DFT results

With DD-RSH-CAM, we obtain for the Sb_C defect in cubic carbon [Fd-3m] (remark: this charge state isn't settled) a d_NN(Sb–C) at q = +1 of 1.86 Å, a Sb off-site displacement, q = +1 of 0.01 Å, a d_NN(Sb–C) at q = 0 of 1.87 Å and a Sb off-site displacement, q = 0 of 0.00 Å.